First-principles data

Q: What does GGA-PBEsol give for Al4PtRh3 (Pmmm, No. 47) (remark: without LO-TO splitting)?
A: The ω_max(Γ) is 337 cm^-1.

Q: What does r²SCAN give for Zn2Cd2S3Te (P3m1, No. 156) (remark: without LO-TO splitting)?
A: The ω_max(Γ) is 323 cm^-1.

Task: estimate the rVV10 result for Al2Au2Se3S (Pm, No. 6) (remark: without LO-TO splitting).
Answer: ω_max(Γ) 438 cm^-1

Task: estimate the PET-MAD-S 1.6 (machine-learned potential) result for PbTi8Ge3 (Imm2, No. 44) (5 GPa) (remark: without LO-TO splitting).
Answer: ω_max(Γ) 319 cm^-1

Task: estimate the r2SCAN+D3(BJ) result for WTaS2Se2 (P3m1, No. 156) (remark: without LO-TO splitting).
Answer: ω_max(Γ) 410 cm^-1

Task: estimate the HSE result for B5N3PAs (Imm2, No. 44) ([001], [100] shear strain component = +2.25%) (remark: without LO-TO splitting).
Answer: ω_max(Γ) 1070 cm^-1

Q: What does HSE give for ordered Rb0.8Na0.2H (R-3m, No. 166) (remark: without LO-TO splitting)?
A: The ω_max(Γ) is 782 cm^-1.

Task: estimate the HSE result for CuPtLa2 (Amm2, No. 38) ((100) plane strained biaxially by -2.4%) (remark: without LO-TO splitting).
Answer: ω_max(Γ) 145 cm^-1

Q: What does r²SCAN give for Ir6TiHfSc4 (C2/m, No. 12) ((100) plane strained biaxially by +0.5%) (remark: without LO-TO splitting)?
A: The ω_max(Γ) is 292 cm^-1.

Task: estimate the r²SCAN result for Ga3InP2Sb2 (P3m1, No. 156) ((0001) plane strained biaxially by -1.5%) (remark: without LO-TO splitting).
Answer: ω_max(Γ) 356 cm^-1

Task: estimate the GGA-PBEsol result for Ga2AlP3 (P3m1) (remark: without LO-TO splitting).
Answer: ω_max(Γ) 459 cm^-1

Q: What does GGA-PBEsol give for Sc3YO8 (Cm, No. 8) ((010) plane strained biaxially by +0.8%) (remark: without LO-TO splitting)?
A: The ω_max(Γ) is 927 cm^-1.

Q: What does HSE give for Ca6AgAuIn4 (I4/mmm) (remark: without LO-TO splitting)?
A: The ω_max(Γ) is 193 cm^-1.

Task: estimate the PET-OMat-S (machine-learned potential) result for SrYAuS3 (Cmcm) (remark: without LO-TO splitting).
Answer: ω_max(Γ) 298 cm^-1

Task: estimate the r²SCAN result for Al3NPAs (Imm2) (-0.5% uniaxial strain along [010]) (remark: without LO-TO splitting).
Answer: ω_max(Γ) 537 cm^-1

Q: What does r²SCAN give for Lu2Ba2O5 (P4/mmm, No. 123) (remark: without LO-TO splitting)?
A: The ω_max(Γ) is 724 cm^-1.